compound & space group & case & theory & remark & static k value \\
\hline
trigonal Sc$_2$AlF$_9$ & P$\bar{3}$m1, #164 & -1.6% biaxial strain in the (0001) plane & r2SCAN meta-GGA & - & 6.4 \\
monoclinic KAgZnS$_2$ & P2/c, #13 & - & DFT (PBEsol) & doubtful: it relaxed to a cell whose proportions differ from the given one's by over 8% & 13.5 \\
tetragonal Ca$_4$Bi$_2$O & I4/mmm, #139 & - & DFT (PBEsol) & doubtful & 33.4 \\
trigonal Li$_2$TiN$_2$ & P$\bar{3}$m1, #164 & +1.2% uniaxial strain along [1-100] & DFT (PBEsol) & doubtful: two programs disagree under PBEsol & 134.5 \\